Calculated properties

bare (110) face of Mo, one impact of a neutral 25 eV Cl atom, incident perpendicular to a 0 K slab, targeted 0.1 Å from the uppermost Mo atom, undeflected path passing 0.10 Å from a top Mo atom and 1.47 Å from one 2.1 Å below the top by r2SCAN molecular dynamics (remark: not checked against measurements; one trajectory, not a mean) → Cl kinetic energy after reflection 4.90 eV, energy ratio E1/E0 of the scattered Cl projectile 19.6 %, outgoing angle of the reflected chlorine atom with respect to the surface normal 20 deg, angle between the incident and final velocities of the scattered Cl 160 deg